First-principles data

crystal  space group  system  theory  remark  result  experiment
Co<sub>6</sub>SrO<sub>11</sub>  P6<sub>3</sub>/mmc  -  r²SCAN+U  without LO-TO splitting  highest-frequency Γ mode without LO–TO splitting 784 cm-1  -
Ag<sub>4</sub>SiO<sub>4</sub>  P4<sub>2</sub>/n  n-type carriers  HSE06 + spin-orbit coupling  -  Seebeck coefficient at 600 K and a carrier concentration of 1e+18 cm⁻³ -553 μV/K; Seebeck coefficient at 600 K and a carrier concentration of 1e+19 cm⁻³ -356 μV/K; Seebeck coefficient at 600 K and a carrier concentration of 1e+20 cm⁻³ -171 μV/K; Seebeck coefficient at 600 K and a carrier concentration of 1e+21 cm⁻³ -50 μV/K  -
orthorhombic MgB<sub>12</sub>C<sub>2</sub>  -  n-type carriers  HSE06 + spin-orbit coupling  -  Seebeck coefficient at 300 K and a carrier concentration of 1e+18 cm⁻³ -513 μV/K; Seebeck coefficient at 300 K and a carrier concentration of 1e+19 cm⁻³ -321 μV/K; Seebeck coefficient at 300 K and a carrier concentration of 1e+20 cm⁻³ -166 μV/K; Seebeck coefficient at 300 K and a carrier concentration of 1e+21 cm⁻³ -45 μV/K  -
CuSrAs  P6<sub>3</sub>/mmc  -  r²SCAN  -  a-axis CTE at 300 K 13.5 ×10⁻⁶ K⁻¹; α<sub>b</sub> (300 K) 13.5 ×10⁻⁶ K⁻¹; coefficient of thermal expansion (CTE) in the c direction at 300 K 16.6 ×10⁻⁶ K⁻¹  -
CuAlSnS4  Imma  electrons  HSE06 + spin-orbit coupling  -  Seebeck coefficient at 900 K and a carrier concentration of 1e+18 cm⁻³ -606 μV/K; Seebeck coefficient at 900 K and a carrier concentration of 1e+19 cm⁻³ -409 μV/K; Seebeck coefficient at 900 K and a carrier concentration of 1e+20 cm⁻³ -216 μV/K; Seebeck coefficient at 900 K and a carrier concentration of 1e+21 cm⁻³ -70 μV/K  -
ordered Ga<sub>0.125</sub>Al<sub>0.875</sub>N  Cm  -  r²SCAN  -  a-axis CTE at 300 K 2.7 ×10⁻⁶ K⁻¹; α<sub>b</sub> (300 K) 3.2 ×10⁻⁶ K⁻¹; coefficient of thermal expansion (CTE) in the c direction at 300 K 3.1 ×10⁻⁶ K⁻¹  -
alpha-PbO2  Pbcn  -  r²SCAN  -  average linear TEC at T = 100 K 2.1 ×10⁻⁶ K⁻¹; average linear TEC at T = 200 K 5.0 ×10⁻⁶ K⁻¹; average linear TEC at T = 300 K 6.7 ×10⁻⁶ K⁻¹; average linear TEC at T = 400 K 7.6 ×10⁻⁶ K⁻¹; average linear TEC at T = 500 K 8.1 ×10⁻⁶ K⁻¹; average linear TEC at T = 700 K 8.6 ×10⁻⁶ K⁻¹  PbO2 (P42/mnm): linear thermal expansion coefficient 7.9 10⁻⁶/K (298 to 366 K)
SiAsS  P-1  -  r²SCAN+rVV10  -  max. phonon frequency 555 cm-1; highest zone-center longitudinal optical phonon frequency 550 cm-1; average phonon wavenumber 258 cm-1; Debye characteristic temperature from the first moment of the phonon spectrum 496 K; largest gap in the phonon spectrum 80 cm-1; zero-point vibrational energy 48.1 meV per atom  -
In<sub>2</sub>ZnGeN<sub>4</sub>  I-42m  -  r²SCAN  -  max. phonon frequency 717 cm-1; highest zone-center longitudinal optical phonon frequency 715 cm-1; average phonon wavenumber 369 cm-1; Debye characteristic temperature from the first moment of the phonon spectrum 708 K; largest gap in the phonon spectrum 113 cm-1; zero-point vibrational energy 68.7 meV per atom  -
KGeON  Pca2<sub>1</sub>  -  r²SCAN  -  K-projected ⟨ω<sub>ph</sub>⟩ 141 cm-1; Ge-projected ⟨ω<sub>ph</sub>⟩ 287 cm-1; O-projected ⟨ω<sub>ph</sub>⟩ 394 cm-1; N-projected ⟨ω<sub>ph</sub>⟩ 597 cm-1  -
C10H16CoO10  P-1  -  r²SCAN+U+rVV10 and HSE06  -  frequency of the strongest IR mode 3499 cm-1; intensity of the strongest infrared line 4032 km/mol; total IR intensity 21075 km/mol; highest infrared-active longitudinal optical mode frequency 3590 cm-1  -
Ba2VO4  P21/c  -  r²SCAN+U  -  relative change in cell parameter a (%) for a relative volume change of 1% 0.43; axial strain ε<sub>b</sub> (%) at a volume strain of 1% 0.22; Δc/c (%) per 1% ΔV/V 0.27  -